| Compound | Symmetry | Case | Theory | Remark | Result |
|---|---|---|---|---|---|
| AgCuIn2Bi2 | F222 | (110) face, 9.7 Å thick film | GGA-PBEsol | - | density of states within about 0.2 eV of the Fermi energy 0.487 states/eV per atom |
| NbRhSb | F-43m | (110) face, 4.3 Å thick film | r²SCAN | - | IP 4.5 eV |
| YPo | Fm-3m | Bi replacing Po (Bi_{Po}), 25% Bi-doped | LAK | - | density of states within about 0.4 eV of the Fermi energy 0.600 states/eV per atom |
| In2PAs | Pmc21 | (010) surface, 21.9 Å film | HLE17 | - | electron affinity 5.3 eV |
| Li2BrI | Cm | - | DFT-LDA | doubtful | directionally averaged hole effective mass (harmonic mean) 1.181 m₀ |
| Ba3CaTe4 | P2/c | neutral Ba vacancy (site 2 of 3), 32-atom cell | DD-r²SCANH | doubtful | net μ_spin per cell 0.500 Bohr magnetons; maximum spin magnetic moment on a single atom 0.157 Bohr magnetons |
| MgZn5O6 | P-4m2 | Al replacing Zn (Al_{Zn}) (site 1 of 3), on 1 of 20 sublattice sites | r²SCAN | - | length of lattice vector a 3.229 Å; unit-cell edge length c 13.58 Å; average distance from the dopant site to its 4 nearest neighbors 1.796 Å; per-atom volume change ΔV/V0 0.013 % |
| ScPt | - | (110)-oriented film, ≈14 Å thick, Pt → Ni substitution at the outermost Pt sites | GGA-PBEsol | - | average nearest-neighbor distance 2.677 Å; distance between the outermost atomic planes 11.42 Å; nearest-neighbor distance between a substituted site and the rest of the film 2.533 Å |
| ScRuNiSi2 | I-4m2 | (100) face, 7.7 Å thick film | r²SCAN | - | WF 4.5 eV |
| Co2PdAl3 | P4/mmm | (110) face, 4.0 Å thick film | r²SCAN | - | WF 4.8 eV |
| V2Pd | P4/nmm | - | DFT-LDA | - | density of states within about 0.2 eV of the Fermi energy 0.917 states/eV per atom |
| ZrRh | Cmcm | - | GGA-PBEsol | - | compression modulus 177 GPa |
| Hg4Po3Te | Pm-3m | - | OFR2 | - | density of states within about 0.4 eV of the Fermi energy 0.539 states/eV per atom; enthalpy of mixing ΔH_mix from the Fm-3m end members HgPo and HgTe 3.930 meV atom⁻¹ |
| VSn2 | P6222 | - | PET-OMat-S (machine-learned potential) | - | compression modulus 82 GPa |
| Cs2PdH2 | Pnnm | - | GGA-PBEsol | - | aggregate shear-wave velocity VS 0.924 km s⁻¹; θD from elastic constants 98.85 K |
| chalcopyrite copper indium ditelluride | - | Ag replacing Cu (Ag_{Cu}), on 1 of 8 sublattice sites | PET-MAD-S 1.6+D3(BJ) (machine-learned potential) | - | energy of substitution 0.1 eV |